Simulation summary

[r2SCAN meta-GGA] Na4AgPO4 (space group P21/c): net moment = 0.00 μB per atom
[DFT (PBEsol)] orthorhombic Ca2TcC2 (space group Pnma, No. 62): net moment = 0.00 μB per atom
[DFT (PBEsol)] monoclinic Na4Pd2O(061) (space group C2/c, No. 15): work function = 2.29 eV
[Boltzmann equation in PET-MAD, on a structure that the potential relaxed and DFT didn't] monoclinic BiAuS2 (space group C2/m, No. 12), temperature: 300: share of the lattice thermal conductivity that is tunnelling between modes at 300 K by the Boltzmann equation in a learned potential = 16.05 %, share of the heat-carrying phonons' scattering that is by four-phonon collisions at 300 K by the Boltzmann equation in a learned potential = 14.9 %, free path beyond which half of the heat is carried at 300 K by the Boltzmann equation in a learned potential = 6.3 nm, lattice thermal conductivity along a at 300 K by the Boltzmann equation in a learned potential = 0.71 W/(m K), lattice thermal conductivity along b at 300 K by the Boltzmann equation in a learned potential = 1.13 W/(m K), lattice thermal conductivity along c at 300 K by the Boltzmann equation in a learned potential = 0.71 W/(m K)